Simulation summary

r²SCAN predicts that InBa2 in Pnma (remark: the magnetic order is undecided) has a magnetic moment per atom of 0.17 μB per atom.

r²SCAN predicts that AlZnIr2 in P4/mmm has a magnetic moment per atom of 0.00 μB per atom.

r2SCAN+rVV10 gives AuNa2SbTe4 in I-42m a magnetic moment per atom of 0.00 μB per atom.

r2SCAN+rVV10 predicts that SbSI in F-43m has a magnetic moment per atom of 0.00 μB per atom.

r2SCAN+rVV10 gives PbCsF3 in P1 a magnetic moment per atom of 0.00 μB per atom.

r²SCAN predicts that TlNa3F6 in P-31c has a magnetic moment per atom of 0.00 μB per atom.

HSE06+D3 predicts that SnS in Pmn21 has a magnetic moment per atom of 0.00 μB per atom.

r²SCAN predicts that Al2ScO3N in R3m has a magnetic moment per atom of 0.00 μB per atom.

r²SCAN gives AlInZnS3 in R3m a magnetic moment per atom of 0.00 μB per atom.

r²SCAN predicts that IrRhTh2P2 in Imm2 has a magnetic moment per atom of 0.00 μB per atom.

r²SCAN gives Ga2BeO4 in P-3m1 a magnetic moment per atom of 0.00 μB per atom.

r²SCAN predicts that Nb2Sn in Pnma has a magnetic moment per atom of 0.00 μB per atom.

r²SCAN gives CaRb4F6 in R-3c a magnetic moment per atom of 0.00 μB per atom.

r2SCAN+rVV10 gives PdGeSe in P21/c a magnetic moment per atom of 0.00 μB per atom.

r²SCAN gives Ca2ThSiN4 in I-42d a magnetic moment per atom of 0.00 μB per atom.

r²SCAN predicts that TlTiZrC in P-3m1 has a magnetic moment per atom of 0.00 μB per atom.

r2SCAN+rVV10 gives CsSbSe2 in R-3m a magnetic moment per atom of 0.00 μB per atom.

r²SCAN predicts that RbZnP in P63/mmc has a magnetic moment per atom of 0.00 μB per atom.

r²SCAN gives Ca6As in R-3m a magnetic moment per atom of 0.12 μB per atom.

r2SCAN+rVV10 gives VO4Cl in P1 a magnetic moment per atom of 0.00 μB per atom.

r2SCAN+rVV10 predicts that Pt3HgS4 in P21/c has a magnetic moment per atom of 0.00 μB per atom.

PBEsol gives Li12Zn3Al3Sn2 in Imm2 a magnetic moment per atom of 0.00 μB per atom.

r²SCAN gives NbP4 in C2/c a magnetic moment per atom of 0.00 μB per atom.

r2SCAN+rVV10 gives K4Li3Be3(BF4)F12 in Cc a magnetic moment per atom of 0.00 μB per atom.